crystal	case	functional	remark	result
gas-phase reaction WF6 + PH3 → W(PH2)F5 + HF	-	transition-state theory with Eckart tunneling on CCSD(T)//ωB97X-D3(BJ)	the same calculation in ωB97M-V missed its lab check on rates; its basis overbinds saddles with such heavy atoms, so the barrier is probably too low	base-10 logarithm of the limiting high-pressure rate constant k_∞ in cm³ molecule⁻¹ s⁻¹ at 100 °C -37.2; base-10 logarithm of the limiting high-pressure rate constant k_∞ in cm³ molecule⁻¹ s⁻¹ at 200 °C -32.1; base-10 logarithm of the limiting high-pressure rate constant k_∞ in cm³ molecule⁻¹ s⁻¹ at 300 °C -28.7; base-10 logarithm of the limiting high-pressure rate constant k_∞ in cm³ molecule⁻¹ s⁻¹ at 400 °C -26.3
gas-phase protolysis Rh(EtCp)(cod) + N2H4 → Rh(NH2NH)(cod) + EtCpH	EtCpH: 1-ethylcyclopentadiene, cod: 1,5-cyclooctadiene	transition-state theory with Eckart tunneling on PW6B95-D3(BJ)//ωB97X-D3(BJ)	the same calculation in ωB97M-V missed its lab check on rates	base-10 logarithm of the limiting high-pressure rate constant k_∞ in cm³ molecule⁻¹ s⁻¹ at 100 °C -33.7; base-10 logarithm of the limiting high-pressure rate constant k_∞ in cm³ molecule⁻¹ s⁻¹ at 200 °C -29.7; base-10 logarithm of the limiting high-pressure rate constant k_∞ in cm³ molecule⁻¹ s⁻¹ at 300 °C -27.1; base-10 logarithm of the limiting high-pressure rate constant k_∞ in cm³ molecule⁻¹ s⁻¹ at 400 °C -25.2
the gas-phase protolysis MoBr4 + (CH3)2NNH2 → Mo(CH3N(CH3)NH)Br3 + HBr	-	transition-state theory with Eckart tunneling on r²SCAN-D4//ωB97X-D3(BJ)	the same calculation in ωB97M-V missed its lab check on rates; overstated, as the saddle lies below the reactants	base-10 logarithm of the limiting high-pressure rate constant k_∞ in cm³ molecule⁻¹ s⁻¹ at 100 °C -14.4; base-10 logarithm of the limiting high-pressure rate constant k_∞ in cm³ molecule⁻¹ s⁻¹ at 200 °C -14.5; base-10 logarithm of the limiting high-pressure rate constant k_∞ in cm³ molecule⁻¹ s⁻¹ at 300 °C -14.5; base-10 logarithm of the limiting high-pressure rate constant k_∞ in cm³ molecule⁻¹ s⁻¹ at 400 °C -14.5
reaction MoOCl4 + CH3C(O)OH → MoO(CH3C(O)O)Cl3 + HCl in the gas phase	-	transition-state theory with Eckart tunneling on ωB97M-V//ωB97X-D3(BJ)	this method missed its lab check on rates; overstated, as the saddle lies below the reactants	base-10 logarithm of the limiting high-pressure rate constant k_∞ in cm³ molecule⁻¹ s⁻¹ at 100 °C -12.8; base-10 logarithm of the limiting high-pressure rate constant k_∞ in cm³ molecule⁻¹ s⁻¹ at 200 °C -13.2; base-10 logarithm of the limiting high-pressure rate constant k_∞ in cm³ molecule⁻¹ s⁻¹ at 300 °C -13.4; base-10 logarithm of the limiting high-pressure rate constant k_∞ in cm³ molecule⁻¹ s⁻¹ at 400 °C -13.5
GaF3 + CH3C(O)OH → Ga(CH3C(O)O)F2 + HF (protonolysis, gas phase)	-	transition-state theory with Eckart tunneling on PBE0-D3(BJ)//ωB97X-D3(BJ)	the same calculation in ωB97M-V missed its lab check on rates; in ωB97M-V at 300 °C it's limited by collisions, so only an upper bound; overstated, as the saddle lies below the reactants	base-10 logarithm of the limiting high-pressure rate constant k_∞ in cm³ molecule⁻¹ s⁻¹ at 100 °C -9.5; base-10 logarithm of the limiting high-pressure rate constant k_∞ in cm³ molecule⁻¹ s⁻¹ at 200 °C -9.4; base-10 logarithm of the limiting high-pressure rate constant k_∞ in cm³ molecule⁻¹ s⁻¹ at 300 °C -9.4; base-10 logarithm of the limiting high-pressure rate constant k_∞ in cm³ molecule⁻¹ s⁻¹ at 400 °C -9.5
gas-phase reaction of RhH(CO)3 with CH3CH2I giving the oxidative-addition product RhH(C2H5)I(CO)3	-	transition-state theory with Eckart tunneling on CCSD(T)//ωB97X-D3(BJ)	the same calculation in ωB97M-V missed its lab check on rates; may be far slower at low pressure; backside and radical paths weren't searched; its basis overbinds saddles with such heavy atoms, so the barrier is probably too low	base-10 logarithm of the limiting high-pressure rate constant k_∞ in cm³ molecule⁻¹ s⁻¹ at 100 °C -30.1; base-10 logarithm of the limiting high-pressure rate constant k_∞ in cm³ molecule⁻¹ s⁻¹ at 200 °C -27.0; base-10 logarithm of the limiting high-pressure rate constant k_∞ in cm³ molecule⁻¹ s⁻¹ at 300 °C -24.9; base-10 logarithm of the limiting high-pressure rate constant k_∞ in cm³ molecule⁻¹ s⁻¹ at 400 °C -23.4
ligand redistribution BH(CH3)2(g) + SiH4(g) → BH2CH3(g) + SiH3CH3(g)	-	transition-state theory with Eckart tunneling on PW6B95-D3(BJ)//ωB97X-D3(BJ)	not checked against measurements	base-10 logarithm of the limiting high-pressure rate constant k_∞ in cm³ molecule⁻¹ s⁻¹ at 100 °C -26.7; base-10 logarithm of the limiting high-pressure rate constant k_∞ in cm³ molecule⁻¹ s⁻¹ at 200 °C -24.0; base-10 logarithm of the limiting high-pressure rate constant k_∞ in cm³ molecule⁻¹ s⁻¹ at 300 °C -22.2; base-10 logarithm of the limiting high-pressure rate constant k_∞ in cm³ molecule⁻¹ s⁻¹ at 400 °C -21.0
gas-phase insertion pathway from Ti(CH3)Cl3 + SiCl2 to Ti(SiCl2CH3)Cl3	-	transition-state theory with Eckart tunneling on r²SCAN-D4//ωB97X-D3(BJ)	the same calculation in ωB97M-V missed its lab check on rates; may be far slower at low pressure	base-10 logarithm of the limiting high-pressure rate constant k_∞ in cm³ molecule⁻¹ s⁻¹ at 100 °C -14.5; base-10 logarithm of the limiting high-pressure rate constant k_∞ in cm³ molecule⁻¹ s⁻¹ at 200 °C -14.5; base-10 logarithm of the limiting high-pressure rate constant k_∞ in cm³ molecule⁻¹ s⁻¹ at 300 °C -14.5; base-10 logarithm of the limiting high-pressure rate constant k_∞ in cm³ molecule⁻¹ s⁻¹ at 400 °C -14.5
gas-phase reaction between Rh(hfac)(CO)2 and Al(CH3)2Cl that forms RhCl(CO)2 and Al(hfac)(CH3)2	hfac: hexafluoroacetylacetonate	transition-state theory with Eckart tunneling on PW6B95-D3(BJ)//ωB97X-D3(BJ)	not checked against measurements; overstated, as the saddle lies below the reactants	base-10 logarithm of the limiting high-pressure rate constant k_∞ in cm³ molecule⁻¹ s⁻¹ at 100 °C -10.4; base-10 logarithm of the limiting high-pressure rate constant k_∞ in cm³ molecule⁻¹ s⁻¹ at 200 °C -11.5; base-10 logarithm of the limiting high-pressure rate constant k_∞ in cm³ molecule⁻¹ s⁻¹ at 300 °C -12.3; base-10 logarithm of the limiting high-pressure rate constant k_∞ in cm³ molecule⁻¹ s⁻¹ at 400 °C -12.8
gas-phase protonolysis of (EtCp)Rh(CO)2 by PH3, giving Rh(PH2)(CO)2 and EtCpH	EtCpH: 1-ethylcyclopentadiene	transition-state theory with Eckart tunneling on r²SCAN-D4//ωB97X-D3(BJ)	the same calculation in ωB97M-V missed its lab check on rates	base-10 logarithm of the limiting high-pressure rate constant k_∞ in cm³ molecule⁻¹ s⁻¹ at 100 °C -26.4; base-10 logarithm of the limiting high-pressure rate constant k_∞ in cm³ molecule⁻¹ s⁻¹ at 200 °C -22.4; base-10 logarithm of the limiting high-pressure rate constant k_∞ in cm³ molecule⁻¹ s⁻¹ at 300 °C -20.4; base-10 logarithm of the limiting high-pressure rate constant k_∞ in cm³ molecule⁻¹ s⁻¹ at 400 °C -19.3
homogeneous gas-phase silylation step GaF3 + SiHCl3 → Ga(SiCl3)F2 + HF	-	transition-state theory with Eckart tunneling on PBE0-D3(BJ)//ωB97X-D3(BJ)	not checked against measurements	base-10 logarithm of the limiting high-pressure rate constant k_∞ in cm³ molecule⁻¹ s⁻¹ at 100 °C -29.6; base-10 logarithm of the limiting high-pressure rate constant k_∞ in cm³ molecule⁻¹ s⁻¹ at 200 °C -26.4; base-10 logarithm of the limiting high-pressure rate constant k_∞ in cm³ molecule⁻¹ s⁻¹ at 300 °C -24.2; base-10 logarithm of the limiting high-pressure rate constant k_∞ in cm³ molecule⁻¹ s⁻¹ at 400 °C -22.7
abstraction SiCl4(g) + GeH3(g) → SiCl3(g) + GeH3Cl(g)	-	transition-state theory with Eckart tunneling on CCSD(T)//ωB97X-D3(BJ)	this method's rates of abstraction were about tenfold off measurements; its basis overbinds saddles with such heavy atoms, so the barrier is probably too low	base-10 logarithm of the limiting high-pressure rate constant k_∞ in cm³ molecule⁻¹ s⁻¹ at 100 °C -25.1; base-10 logarithm of the limiting high-pressure rate constant k_∞ in cm³ molecule⁻¹ s⁻¹ at 200 °C -22.4; base-10 logarithm of the limiting high-pressure rate constant k_∞ in cm³ molecule⁻¹ s⁻¹ at 300 °C -20.6; base-10 logarithm of the limiting high-pressure rate constant k_∞ in cm³ molecule⁻¹ s⁻¹ at 400 °C -19.4
gas-phase abstraction Ru(cod)(CO)3 + NH2 → Ru(cyclo[CH2CH2CHCHCH2CHCHCH])(CO)3 + NH3	cod: 1,5-cyclooctadiene	transition-state theory with Eckart tunneling on ωB97M-V//ωB97X-D3(BJ)	not checked against measurements	base-10 logarithm of the limiting high-pressure rate constant k_∞ in cm³ molecule⁻¹ s⁻¹ at 100 °C -15.1; base-10 logarithm of the limiting high-pressure rate constant k_∞ in cm³ molecule⁻¹ s⁻¹ at 200 °C -14.8; base-10 logarithm of the limiting high-pressure rate constant k_∞ in cm³ molecule⁻¹ s⁻¹ at 300 °C -14.6; base-10 logarithm of the limiting high-pressure rate constant k_∞ in cm³ molecule⁻¹ s⁻¹ at 400 °C -14.3
gas-phase oxidative addition Ru(CH3)Cp(CO) + CH4 → RuH(CH3)2Cp(CO)	-	transition-state theory with Eckart tunneling on r²SCAN-D4//ωB97X-D3(BJ)	the same calculation in ωB97M-V missed its lab check on rates; one step's saddle wasn't found in DFT; may be far slower at low pressure	base-10 logarithm of the limiting high-pressure rate constant k_∞ in cm³ molecule⁻¹ s⁻¹ at 100 °C -14.3; base-10 logarithm of the limiting high-pressure rate constant k_∞ in cm³ molecule⁻¹ s⁻¹ at 200 °C -14.2; base-10 logarithm of the limiting high-pressure rate constant k_∞ in cm³ molecule⁻¹ s⁻¹ at 300 °C -14.1; base-10 logarithm of the limiting high-pressure rate constant k_∞ in cm³ molecule⁻¹ s⁻¹ at 400 °C -14.0
the gas-phase protolysis Pt(CH3)2Cp(OH) + H2O → Pt(CH3)Cp(OH)2 + CH4	-	transition-state theory with Eckart tunneling on ωB97M-V//ωB97X-D3(BJ)	this method missed its lab check on rates; part of the path wasn't followed, so the barrier may be higher	base-10 logarithm of the limiting high-pressure rate constant k_∞ in cm³ molecule⁻¹ s⁻¹ at 100 °C -38.5; base-10 logarithm of the limiting high-pressure rate constant k_∞ in cm³ molecule⁻¹ s⁻¹ at 200 °C -33.3; base-10 logarithm of the limiting high-pressure rate constant k_∞ in cm³ molecule⁻¹ s⁻¹ at 300 °C -29.9; base-10 logarithm of the limiting high-pressure rate constant k_∞ in cm³ molecule⁻¹ s⁻¹ at 400 °C -27.5
ligand redistribution MoO2Cl2(g) + BBr3(g) → MoO2BrCl(g) + BBr2Cl(g)	-	transition-state theory with Eckart tunneling on PBE0-D3(BJ)//ωB97X-D3(BJ)	not checked against measurements	base-10 logarithm of the limiting high-pressure rate constant k_∞ in cm³ molecule⁻¹ s⁻¹ at 100 °C -19.5; base-10 logarithm of the limiting high-pressure rate constant k_∞ in cm³ molecule⁻¹ s⁻¹ at 200 °C -18.6; base-10 logarithm of the limiting high-pressure rate constant k_∞ in cm³ molecule⁻¹ s⁻¹ at 300 °C -18.0; base-10 logarithm of the limiting high-pressure rate constant k_∞ in cm³ molecule⁻¹ s⁻¹ at 400 °C -17.6
the gas-phase oxidative addition CuI + H2O → CuH(OH)I	-	transition-state theory with Eckart tunneling on CCSD(T)//ωB97X-D3(BJ)	the same calculation in ωB97M-V missed its lab check on rates; a large T1 diagnostic; part of the path wasn't followed, so the barrier may be higher; needs a change of spin, so may be far slower; may be far slower at low pressure; a path in another spin may be far faster; its basis overbinds saddles with such heavy atoms, so the barrier is probably too low	log10 of the triplet-channel high-pressure limiting rate coefficient in cm³ molecule⁻¹ s⁻¹ at 100 °C -54.0; log10 of the triplet-channel high-pressure limiting rate coefficient in cm³ molecule⁻¹ s⁻¹ at 200 °C -45.1; log10 of the triplet-channel high-pressure limiting rate coefficient in cm³ molecule⁻¹ s⁻¹ at 300 °C -39.2; log10 of the triplet-channel high-pressure limiting rate coefficient in cm³ molecule⁻¹ s⁻¹ at 400 °C -35.0
gas-phase reaction Sn(CH3)4 + HI → Sn(CH3)3I + CH4	-	transition-state theory with Eckart tunneling on CCSD(T)//ωB97X-D3(BJ)	the same calculation in ωB97M-V missed its lab check on rates; its basis overbinds saddles with such heavy atoms, so the barrier is probably too low	base-10 logarithm of the limiting high-pressure rate constant k_∞ in cm³ molecule⁻¹ s⁻¹ at 100 °C -24.4; base-10 logarithm of the limiting high-pressure rate constant k_∞ in cm³ molecule⁻¹ s⁻¹ at 200 °C -22.0; base-10 logarithm of the limiting high-pressure rate constant k_∞ in cm³ molecule⁻¹ s⁻¹ at 300 °C -20.4; base-10 logarithm of the limiting high-pressure rate constant k_∞ in cm³ molecule⁻¹ s⁻¹ at 400 °C -19.2
gas-phase reaction TaHBr4 + H2 → TaH2Br3 + HBr	-	transition-state theory with Eckart tunneling on CCSD(T)//ωB97X-D3(BJ)	the same calculation in ωB97M-V missed its lab check on rates; its basis overbinds saddles with such heavy atoms, so the barrier is probably too low	base-10 logarithm of the limiting high-pressure rate constant k_∞ in cm³ molecule⁻¹ s⁻¹ at 100 °C -29.7; base-10 logarithm of the limiting high-pressure rate constant k_∞ in cm³ molecule⁻¹ s⁻¹ at 200 °C -25.9; base-10 logarithm of the limiting high-pressure rate constant k_∞ in cm³ molecule⁻¹ s⁻¹ at 300 °C -23.3; base-10 logarithm of the limiting high-pressure rate constant k_∞ in cm³ molecule⁻¹ s⁻¹ at 400 °C -21.5
the gas-phase protolysis Ga(CH3)3 + CH3SH → Ga(CH3S)(CH3)2 + CH4	-	transition-state theory with Eckart tunneling on r²SCAN-D4//ωB97X-D3(BJ)	the same calculation in ωB97M-V missed its lab check on rates	base-10 logarithm of the limiting high-pressure rate constant k_∞ in cm³ molecule⁻¹ s⁻¹ at 100 °C -16.9; base-10 logarithm of the limiting high-pressure rate constant k_∞ in cm³ molecule⁻¹ s⁻¹ at 200 °C -16.4; base-10 logarithm of the limiting high-pressure rate constant k_∞ in cm³ molecule⁻¹ s⁻¹ at 300 °C -15.9; base-10 logarithm of the limiting high-pressure rate constant k_∞ in cm³ molecule⁻¹ s⁻¹ at 400 °C -15.6
gas-phase reaction Si(CH3)4 + HI → SiI(CH3)3 + CH4	-	transition-state theory with Eckart tunneling on ωB97M-V//ωB97X-D3(BJ)	this method missed its lab check on rates	base-10 logarithm of the limiting high-pressure rate constant k_∞ in cm³ molecule⁻¹ s⁻¹ at 100 °C -31.8; base-10 logarithm of the limiting high-pressure rate constant k_∞ in cm³ molecule⁻¹ s⁻¹ at 200 °C -27.8; base-10 logarithm of the limiting high-pressure rate constant k_∞ in cm³ molecule⁻¹ s⁻¹ at 300 °C -25.1; base-10 logarithm of the limiting high-pressure rate constant k_∞ in cm³ molecule⁻¹ s⁻¹ at 400 °C -23.2
the gas-phase ligand exchange VCl4 + SiH2I2 → VCl3I + SiH2ClI	-	transition-state theory with Eckart tunneling on PBE0-D3(BJ)//ωB97X-D3(BJ)	not checked against measurements	base-10 logarithm of the limiting high-pressure rate constant k_∞ in cm³ molecule⁻¹ s⁻¹ at 100 °C -26.7; base-10 logarithm of the limiting high-pressure rate constant k_∞ in cm³ molecule⁻¹ s⁻¹ at 200 °C -24.2; base-10 logarithm of the limiting high-pressure rate constant k_∞ in cm³ molecule⁻¹ s⁻¹ at 300 °C -22.5; base-10 logarithm of the limiting high-pressure rate constant k_∞ in cm³ molecule⁻¹ s⁻¹ at 400 °C -21.3
gas-phase reaction Al(C2H5)I2 + HI → AlI3 + C2H6	-	transition-state theory with Eckart tunneling on PW6B95-D3(BJ)//ωB97X-D3(BJ)	the same calculation in ωB97M-V missed its lab check on rates	base-10 logarithm of the limiting high-pressure rate constant k_∞ in cm³ molecule⁻¹ s⁻¹ at 100 °C -15.7; base-10 logarithm of the limiting high-pressure rate constant k_∞ in cm³ molecule⁻¹ s⁻¹ at 200 °C -15.3; base-10 logarithm of the limiting high-pressure rate constant k_∞ in cm³ molecule⁻¹ s⁻¹ at 300 °C -15.0; base-10 logarithm of the limiting high-pressure rate constant k_∞ in cm³ molecule⁻¹ s⁻¹ at 400 °C -14.8
the gas-phase ligand exchange Pt(CH3)2(cod) + SiH3N(CH3)2 → Pt(N(CH3)2)(CH3)(cod) + SiH3CH3	cod: 1,5-cyclooctadiene	transition-state theory with Eckart tunneling on ωB97M-V//ωB97X-D3(BJ)	not checked against measurements	base-10 logarithm of the limiting high-pressure rate constant k_∞ in cm³ molecule⁻¹ s⁻¹ at 100 °C -39.1; base-10 logarithm of the limiting high-pressure rate constant k_∞ in cm³ molecule⁻¹ s⁻¹ at 200 °C -34.6; base-10 logarithm of the limiting high-pressure rate constant k_∞ in cm³ molecule⁻¹ s⁻¹ at 300 °C -31.6; base-10 logarithm of the limiting high-pressure rate constant k_∞ in cm³ molecule⁻¹ s⁻¹ at 400 °C -29.5
ligand redistribution GaH2(C2H5)(g) + SiH4(g) → GaH3(g) + SiH3CH2CH3(g)	-	transition-state theory with Eckart tunneling on r²SCAN-D4//ωB97X-D3(BJ)	not checked against measurements	base-10 logarithm of the limiting high-pressure rate constant k_∞ in cm³ molecule⁻¹ s⁻¹ at 100 °C -27.6; base-10 logarithm of the limiting high-pressure rate constant k_∞ in cm³ molecule⁻¹ s⁻¹ at 200 °C -24.6; base-10 logarithm of the limiting high-pressure rate constant k_∞ in cm³ molecule⁻¹ s⁻¹ at 300 °C -22.7; base-10 logarithm of the limiting high-pressure rate constant k_∞ in cm³ molecule⁻¹ s⁻¹ at 400 °C -21.3
the gas-phase ligand exchange TaI5 + SiCl4 → TaClI4 + SiCl3I	-	transition-state theory with Eckart tunneling on r²SCAN-D4//ωB97X-D3(BJ)	not checked against measurements	base-10 logarithm of the limiting high-pressure rate constant k_∞ in cm³ molecule⁻¹ s⁻¹ at 100 °C -29.9; base-10 logarithm of the limiting high-pressure rate constant k_∞ in cm³ molecule⁻¹ s⁻¹ at 200 °C -26.9; base-10 logarithm of the limiting high-pressure rate constant k_∞ in cm³ molecule⁻¹ s⁻¹ at 300 °C -24.8; base-10 logarithm of the limiting high-pressure rate constant k_∞ in cm³ molecule⁻¹ s⁻¹ at 400 °C -23.4
gas-phase protolysis SiH(N(CH3)2)(OH)2 + H2O → Si(N(CH3)2)(OH)3 + H2	-	transition-state theory with Eckart tunneling on PBE0-D3(BJ)//ωB97X-D3(BJ)	the same calculation in ωB97M-V missed its lab check on rates	base-10 logarithm of the limiting high-pressure rate constant k_∞ in cm³ molecule⁻¹ s⁻¹ at 100 °C -30.5; base-10 logarithm of the limiting high-pressure rate constant k_∞ in cm³ molecule⁻¹ s⁻¹ at 200 °C -27.2; base-10 logarithm of the limiting high-pressure rate constant k_∞ in cm³ molecule⁻¹ s⁻¹ at 300 °C -25.0; base-10 logarithm of the limiting high-pressure rate constant k_∞ in cm³ molecule⁻¹ s⁻¹ at 400 °C -23.4
gas-phase reaction NbCl5 + CH3CH2OH → Nb(CH3CH2O)Cl4 + HCl	-	transition-state theory with Eckart tunneling on PW6B95-D3(BJ)//ωB97X-D3(BJ)	the same calculation in ωB97M-V missed its lab check on rates; overstated, as the saddle lies below the reactants	base-10 logarithm of the limiting high-pressure rate constant k_∞ in cm³ molecule⁻¹ s⁻¹ at 100 °C -14.3; base-10 logarithm of the limiting high-pressure rate constant k_∞ in cm³ molecule⁻¹ s⁻¹ at 200 °C -14.4; base-10 logarithm of the limiting high-pressure rate constant k_∞ in cm³ molecule⁻¹ s⁻¹ at 300 °C -14.4; base-10 logarithm of the limiting high-pressure rate constant k_∞ in cm³ molecule⁻¹ s⁻¹ at 400 °C -14.3
gas-phase ligand exchange MoO2(acac)2 + Al(CH3)3 → MoO2(acac)(CH3) + Al(acac)(CH3)2	acac: acetylacetonate	transition-state theory with Eckart tunneling on ωB97M-V//ωB97X-D3(BJ)	not checked against measurements; overstated, as the saddle lies below the reactants	base-10 logarithm of the limiting high-pressure rate constant k_∞ in cm³ molecule⁻¹ s⁻¹ at 100 °C -14.8; base-10 logarithm of the limiting high-pressure rate constant k_∞ in cm³ molecule⁻¹ s⁻¹ at 200 °C -15.1; base-10 logarithm of the limiting high-pressure rate constant k_∞ in cm³ molecule⁻¹ s⁻¹ at 300 °C -15.2; base-10 logarithm of the limiting high-pressure rate constant k_∞ in cm³ molecule⁻¹ s⁻¹ at 400 °C -15.3
gas-phase reaction Si(CH3)2(OCH3)2 + CH3OH → Si(CH3)(OCH3)3 + CH4	-	transition-state theory with Eckart tunneling on ωB97M-V//ωB97X-D3(BJ)	this method missed its lab check on rates	base-10 logarithm of the limiting high-pressure rate constant k_∞ in cm³ molecule⁻¹ s⁻¹ at 100 °C -38.1; base-10 logarithm of the limiting high-pressure rate constant k_∞ in cm³ molecule⁻¹ s⁻¹ at 200 °C -33.3; base-10 logarithm of the limiting high-pressure rate constant k_∞ in cm³ molecule⁻¹ s⁻¹ at 300 °C -30.1; base-10 logarithm of the limiting high-pressure rate constant k_∞ in cm³ molecule⁻¹ s⁻¹ at 400 °C -27.8
gas-phase reaction Hf(CH3O)(MeCp)2(CH3) + cyclo[OSiH2OSiH2] → Hf(OSiH2OSiH2(cyclo[C(CH3)CHCHCHCH]))(CH3O)(MeCp)(CH3)	second reactant: a molecular model of a siloxane ring of two Si; surface modeled: silica	transition-state theory with Eckart tunneling on PBE0-D3(BJ)//ωB97X-D3(BJ)	not checked against measurements	base-10 logarithm of the limiting high-pressure rate constant k_∞ in cm³ molecule⁻¹ s⁻¹ at 100 °C -23.9; base-10 logarithm of the limiting high-pressure rate constant k_∞ in cm³ molecule⁻¹ s⁻¹ at 200 °C -22.1; base-10 logarithm of the limiting high-pressure rate constant k_∞ in cm³ molecule⁻¹ s⁻¹ at 300 °C -20.9; base-10 logarithm of the limiting high-pressure rate constant k_∞ in cm³ molecule⁻¹ s⁻¹ at 400 °C -20.0
ligand redistribution WH(O)2Cl(g) + SiH4(g) → WH2(O)2(g) + SiH3Cl(g)	-	transition-state theory with Eckart tunneling on r²SCAN-D4//ωB97X-D3(BJ)	not checked against measurements	base-10 logarithm of the limiting high-pressure rate constant k_∞ in cm³ molecule⁻¹ s⁻¹ at 100 °C -27.4; base-10 logarithm of the limiting high-pressure rate constant k_∞ in cm³ molecule⁻¹ s⁻¹ at 200 °C -24.4; base-10 logarithm of the limiting high-pressure rate constant k_∞ in cm³ molecule⁻¹ s⁻¹ at 300 °C -22.5; base-10 logarithm of the limiting high-pressure rate constant k_∞ in cm³ molecule⁻¹ s⁻¹ at 400 °C -21.1